Simulation summary

Crystal; Case; Functional; Remark; Result
hydroxylated (0001) surface of wurtzite ZnO with 5.6 bridging OH groups per nm²; "surface Zn atom (bonded to 4 O; 1.3 Å below the adsorbate-free surface's top heavy atom; one of 2 alike) beside intact adsorbed acetic acid, adsorbate coverage of 0.92 per nm²"; r²SCAN+rVV10; "the slab has an unscreened polarization field; at best metastable, as a reacted form is lower; a bond of the surface opens"; "shortest bond length Zn-O 1.95 Å; longest bond length Zn-O 2.03 Å"
m-zirconium(IV) oxide; substitutional Cu impurity at the Zr site (CuZr), charge +1, spin 1, about C1 symmetry, nucleus: O with 1 Cu at 1.84 Å and 2 Zr at 2.36 to 2.44 Å, with the most spin; hybrid DFT (HSE06); a lower, rearranged state exists; "isotropic ¹⁷O hyperfine coupling a -31.3 MHz; axial ¹⁷O hyperfine coupling b (A∥ = a + 2b) -64.1 MHz; quadrupole coupling eQVzz/h of ¹⁷O -12.8 MHz; field-gradient asymmetry η 0.68; net spin on the atom (in its Voronoi cell) 0.913 electrons; net s spin on the atom (in its PAW sphere) 0.014 electrons"
hydrogenated amorphous SiCN with 39 atomic percent hydrogen (simulated as Si36N22C28H54); reaction Si-CH3 + HF → Si-F + CH4 of one molecule with one Si-CH3 bond, before reaction, with the molecule adjacent to one 1.86 Å bond selected for low transition-state energy, the Si under attack bound to 2 N and 2 C, the leaving C to 3 H and 1 Si at 110°, 111° and 112° from the bond; r²SCAN+rVV10; the glass is a bond-switching model; "distance from the attacked Si to the leaving C 1.86 Å; distance from the attacked Si to the molecule's F 3.17 Å; distance from the molecule's F to the transferred H 0.96 Å; distance from the leaving C to the transferred H 3.84 Å"
Si substituting for Cu at the (101)[010] symmetric tilt grain boundary in θ-CuAl2; substituting for Cu on the boundary plane, one solute atom per 0.92 nm²; DFT (r2SCAN); "not checked against measurements; a lower structure of the clean boundary exists"; segregation energy from a substitutional site in bulk CuAl2 (negative if bound) 0.08 eV
gaseous Ga(CH2tBu)Cl2; name: dichloro(neopentyl)gallium; ωB97M-V//ωB97X-D3(BJ); -; vertical ionization energy 10.34 eV
a-InGaZnO (In:Ga:Zn = 10:1:1); "O atom (bonded to 4 In; 3.59 Å from the defect) at an O vacancy (charge +2; the missing O was bonded to 3 In; nearest metals In at 2.3 Å, In at 2.3 Å, In at 2.5 Å, In at 3.1 Å and In at 3.2 Å)"; DFT (r2SCAN); "such values missed their lab check; a learned potential made the glass; the sign means little, as η is near 1"; "quadrupole coupling C_Q of ¹⁷O 1.31 MHz; field-gradient asymmetry η 0.90"
interstitial molybdenum impurity in amorphous hydrogenated silicon-rich nitride (SiN:H, 13% H); for q = +1, averaged over cells with only the lowest-energy site of each counted; DFT (r2SCAN); "this method missed its lab check; the glass is a bond-switching model"; distance from Mo to its nearest atom 1.85 Å
gaseous RuH(CO)⁻; triplet, anion of: carbonylhydridoruthenium; B2GP-PLYP-D3(BJ)//ωB97X-D3(BJ); "the singlet is spin-contaminated, so the true gap may differ much; a ground state's spin is unsure; spin-contaminated"; electronic energy of the singlet relative to the triplet 0.23 eV
bare (110)-oriented tungsten surface; "C atom (in CO; bonded to O, and to 3 W of the surface) of reacted tricarbonyl(2,3-dimethylbutadiene)ruthenium (split into C8H10O2Ru (on W) and CO (on W)), adsorbate coverage of 0.88 per nm²"; RPBE ΔSCF on r²SCAN+rVV10 geometries; "its lab check passed, but had no case like this; other products may be lower"; core-level C 1s binding energy (from the Fermi level, calibrated to one measured line) 285.17 eV
Co_3 on clean β-Mo2N(001); putative global minimum, unreacted with the surface; r²SCAN+rVV10; "this method missed its lab check; rests on an intact structure that is metastable against reacting with the surface; the slab's magnetism may be an artefact; its magnetic state differs between methods"; "binding energy per atom against isolated adatoms (positive if bound) 0.23 eV; energy to detach one atom as an isolated adatom 0.73 eV; binding energy per atom against free atoms (positive if bound) 3.99 eV"
gaseous BCl2(OiPr); name: dichloro(isopropoxy)borane; ωB97M-V//ωB97X-D3(BJ); -; "O 2p share of the orbital emptied by vertical ionization 37 %; Cl 3p share of the orbital emptied by vertical ionization 32 %; C 2p share of the orbital emptied by vertical ionization 22 %; H 1s share of the orbital emptied by vertical ionization 6 %; root-mean-square radius of the orbital emptied by vertical ionization 2.1 Å"
HNEt2 adsorbed on bare Si(100), with buckled dimers (p(2×2)); 0.85 intact molecules per nm²; RPBE-D3//r²SCAN+rVV10; the same calculation in r2SCAN+rVV10 missed its lab check; adsorption energy (negative if bound) -1.67 eV